First-principles data

At the HSE06 level, the Ag1 Pd1 Sc1(001) surface in Cmcm, no. 63 (t_film = 10.7 Å) shows a calculated band gap Eg of 0.0 eV.

According to r2SCAN+rVV10, Ir5 Mg1 Mo4 in P4/mmm, no. 123 has a density of states within about 0.2 eV of the Fermi energy of 0.491 states/eV per atom.

According to HSE06, the Mo_Zn defect in N1 Ti2 Zn1 in P63/mmc, no. 194 (1 out of 8) has a ΔE_sub of 1.3 eV.

According to LDA, the B2 P1 Sb1(11-20) surface in R3m, no. 160 (t_film = 6.9 Å) has a calculated band gap Eg of 0.4 eV.

According to HSE06, the Te_As defect (site 1 of 4) in ordered GaAs0.625Sb0.375 in Pmm2, no. 25 (1 out of 10) has a calculated widest gap in the density of states around EF of 0.486 eV and a calculated occupied-unoccupied gap of 0.000 eV.

At the PBEsol+DMFT level, Co3 Fe1 Pt1 in P21/m, no. 11 shows a largest local d moment surviving at long times in the paramagnet of 2.391 Bohr magnetons and a largest instantaneous d-electron local moment of 2.698 Bohr magnetons.

According to PBEsol, the (101) surface of ScPd5Zn4 in P4/mmm (9.3 Å film) (remark: doubtful) has a density of states within about 0.2 eV of the Fermi energy of 0.364 states/eV per atom.

According to evGW0@PBEsol, Ag2 Al1 As1 S4 in P1, no. 1 has a calculated widest gap in the density of states around EF of 1.856 eV and a calculated occupied-unoccupied gap of 1.856 eV.